Simulation summary

DFT (LDA) run on CuNi5Sb2 [No. 139] (remark: doubtful: it includes the strain energy of another functional's geometry) finished: mixing enthalpy with respect to Pm-3m Ni3Sb and Pm-3m Cu3Sb = 14.92 meV atom⁻¹